Computed values

HSE06 run on Sc2Ru2Al in Immm, +1.6% equibiaxial strain in (001) (remark: without LO-TO splitting) finished: highest optical phonon frequency at Γ = 340 1/cm